| compound | symmetry | method | electronic density of states near the Fermi level (within about 0.2 eV) [states/eV per atom] |
|---|---|---|---|
| orthorhombic NiPdPtSi6 | Imm2 | r²SCAN | 0.268 |